Calculated properties

MoSi₈Ti₂V (space group C222)
functional: r2SCAN+rVV10
density of states within about 0.4 eV of the Fermi energy: 0.336 states/eV per atom
mixing energy relative to TiMoSi₄ and TiVSi₄ in the F222 structure: 0.067 meV/atom

ordered GaP₀.₅Sb₀.₅ (space group R3m), neutral gallium on the phosphorus site (Ga_{P}), 28-atom supercell, elemental reference states
functional: PBE
energy of formation: 1.26 eV

Ga4AlAs5 (space group Cm), (11-20) surface, 8.1 Å film
functional: MS2
remark: doubtful: it includes the strain energy of another functional's geometry
surface energy γ: 0.73 J m-2

Al₂NbNi (space group I4̄m2), tin substituting for aluminum (Sn_{Al}) (site 1 of 2), 1/18 substitution
functional: r2SCAN
remark: doubtful: it includes the strain energy of another functional's geometry
substitution energy E_sub: 1.06 eV